Computed values

formula & space group & theory & result \\
\hline
YbAg$_{2}$P$_{2}$ & P$\bar{3}$m1 & r²SCAN & stiffness matrix element C33 117.0 GPa; stiffness matrix element C44 38.26 GPa; ν$_{VRH}$ 0.316; v$_{L}$ (polycrystal) 4.107 km/s; polycrystalline transverse sound velocity 2.131 km/s; elastic-constant Debye temperature T$_{D}$ 264.0 K \\
SnTe$_{3}$ & P4/nmm & HSE & volume 32 A^3/atom \\